DFT results

| formula | space group | system | theory | remark | result |
|---|---|---|---|---|---|
| interstitial O in amorphous In-Ga oxide (In:Ga = 1:1) | - | at a site where it rests at charge 0 as a peroxide ion, with O bonded to In at 2.17 Å, In at 2.19 Å, and O bonded to Ga at 1.96 Å, Ga at 2.20 Å, In at 2.29 Å, Fermi level at the conduction band minimum, against ½O2 | r2SCAN | a learned potential made the glass; not checked against measurements, and a related check on crystals missed; one site in one model; includes a lasting rearrangement of the glass | charged-state formation energy (q = -2) -0.94 eV |
| Ru(cyclo[CCHCHCHCH])(C2H5)(CO)2 adsorbed on Ru(10-11) | - | - | rev-vdW-DF2 | a ligand is bound by another atom than usual; an adsorbate's ring lies on the surface, and has nearly left its metal; some starts fell apart, so it may be short-lived | net Bader charge of the adsorbate -1.11 e |
| an O vacancy near the interface of amorphous Al2O3 on monolayer MoS2 | - | 3.8 Å into the amorphous Al2O3 from interface 2, at a site bonded to 3 Al | r2SCAN+rVV10 | one site in one model; a nearby site is lower; a lower state of another sort isn't counted; not converged with the cell's size; a lower structure may be missing; the same calculation in HSE06 missed its lab check | U_eff (q = +1) 0.54 eV |
| ZnO (space group P63mc) doped with 1.2×10²¹ cm⁻³ P (2.78% of the Zn sublattice) | - | neutral dopant superlattice, lattice fixed at the undoped r2SCAN value, Cs site, without SOC | TASK on r2SCAN geometries | not checked against measurements; another form is close in energy, and other methods may prefer it | shift with doping of the lowest-lying state of the split conduction band minimum (CBM) -1.689 eV; spectral weight of the lowest level of the split conduction band edge 11 %; ΔE of the second-lowest split CBM level (doped minus undoped) 0.169 eV; spectral weight carried by the second-lowest level arising from the conduction-band-edge splitting 82 % |
| a-ZnSnO3 | - | reaction Sn-O + NH3 → Sn-NH2 + H-O of one molecule with one Sn-O bond, one scissile bond (1.96 Å, chosen for a low TS), attacked Sn center bound to 5 O, leaving-group O to 1 Sn and 2 Zn at 110° and 112° to the scissile bond | PBE0-D3(BJ) on r2SCAN+rVV10 geometries | barely checked against measurements; a learned potential made the glass; other bonds change too; probably about 0.2 eV too low, to judge by coupled cluster on molecules; the search is unsure in glasses with a metal; the attacked bond doesn't fully break; includes a lasting rearrangement of the glass; a higher saddle may lie on the way | relative TS energy ΔETS (w.r.t. the gas-phase reactant and guest-free glass) 1.06 eV |
| polar orthorhombic (Pca21) Hf0.5Zr0.5O2 with Ba on 3.12% of the cation sites and compensating vacancies on 1.56% of the O sites | - | (111) film at +1% biaxial strain, one quasi-random Zr16Hf15BaO63 cell, lowest unconstrained path found for polarization reversal in 32 formula units | HSE06 on r2SCAN+rVV10 geometries | the saddle is unconfirmed | theoretical energy band gap (at the transition state) 5.69 eV |
| NH3 on Al-terminated NiAl(100) | - | - | RPBE//rev-vdW-DF2 | the same calculation in rev-vdW-DF2 missed its lab check on binding energies | ΔG of adsorption at 200 °C and a pressure of 10 Pa, harmonic adsorbate model 0.21 eV; ΔG of adsorption at 300 °C and a pressure of 10 Pa, harmonic adsorbate model 0.43 eV; ΔG of adsorption at 400 °C and a pressure of 10 Pa, harmonic adsorbate model 0.64 eV |
| 4H-SiC | P63mc | C on Si's site next to Sc on Si's site, 4H polytype, charge 0, spin 1/2, on the hexagonal site of Si and the quasi-cubic site of Si, about Cs symmetry, nucleus: Si with 4 C at 1.87 to 1.89 Å, 1.87 Å from the atom with the most spin | HSE06 | the isotropic part lacks core polarization | isotropic hyperfine interaction with the ²⁹Si nucleus 29.8 MHz; b(²⁹Si) (A∥ = a + 2b) 0.66 MHz |
| wurtzite GaN | - | vacancy on the Ga sublattice complexed with an O dopant on a N site, spin state with total moment 2 μB for defect charge 0 and 1 μB for defect charge -1 | HISS | the spin is unsure | ΔQ in the one-dimensional configuration coordinate diagram (0/-1) 1.80 amu^½ Å; ΔR_max between charge states 0 and -1 0.11 Å |
| amorphous CaMgSi2O6 | - | reaction Si-O + HF → Si-F + H-O of one molecule with one Si-O bond, at one 1.67 Å bond picked as typical, with the attacked Si bonded to 4 O, and the leaving O to 2 Si and 1 Ca at angles of 88° and 111° to the bond, in the product | r2SCAN+rVV10 | a learned potential made the glass; other bonds change too | net charge on the attacked Si by Bader partitioning 3.20 e; Bader charge q(O) of the leaving atom -1.51 e; partial charge (Bader) on the molecule's F -0.88 e; transferred-H Bader charge 0.68 e |
| amorphous In-Ga-O with In:Ga = 1:2 | - | Ga atom (bonded to 5 O; 2.97 Å from the defect) at interstitial H (charge +1; as a hydroxyl; nearest metals Ga at 2.4 Å, Ga at 2.4 Å, Ga at 3.0 Å, Ga at 3.1 Å and In at 3.4 Å) | r2SCAN | such values missed their lab check; a learned potential made the glass | quadrupole interaction constant C_Q of the ⁷¹Ga nucleus 14.2 MHz; asymmetry parameter η of the electric field gradient tensor 0.60 |
| monoclinic HfO2 | - | interstitial Cu atom complexed with an Y dopant on a Hf site, lowest-energy configuration for each charge state | HSE06 | not checked against measurements | (+/0) defect level above the top of the valence band 2.73 eV; dε(+1/0)/dP, referenced to the VBM -11 meV/GPa; pressure coefficient of the (+1/0) transition level relative to the conduction band, as depth below the CBM 12 meV/GPa |